DFT results

| Formula | System | Functional | Remark | log10(A / s⁻¹) for the reaction from the adsorbed state at 250 °C | log10 k_fwd (k_fwd in s⁻¹, adsorbed reactant) at 250 °C |
|---|---|---|---|---|---|
| amorphous HfO2 with 6.7 OH per nm² | reaction O-[C3H9Si]* + InMe3 → O-InMe2* + [C3H9Si]Me (InMe3 = trimethylindium) at a full inhibitor layer of (dimethylamino)trimethylsilane (bound by SiMe3(NMe2) + H* → SiC3H9* + C2H7N; 2.5 per nm²), 1.19 nm² cell, gas at 10 Pa | transition-state theory on r2SCAN+rVV10 | not checked against measurements; from a constrained structure, not a true saddle; one patch of a glass that a learned potential made; with estimated vibrations | 13.2 | -3.9 |